Computed values

Crystal; Symmetry; Case; Functional; ⁶⁹Ga quadrupole coupling constant [MHz]; Voronoi spin population of the atom [electrons]
wurtzite GaN; -; Cd-F pair (Cd_Ga–F_i), charge -1, spin 1/2, about C1 symmetry, nucleus: Ga with 4 N at 1.94 to 1.96 Å, 1.96 Å from the atom with the most spin; PBEsol on HSE06 geometries; 14.5; -0.003
β-Ga2O3; C2/m; Ge on Ga's site next to Ti on Ga's site, charge +1, spin 1/2, on the Ga site with 4 O at a mean 1.84 Å and the Ga site with 6 O at a mean 2.00 Å, about C1 symmetry, nucleus: Ga with 6 O at 1.93 to 2.07 Å, 3.05 Å from the atom with the most spin; r2SCAN on HSE06 geometries; 7.07; 0.010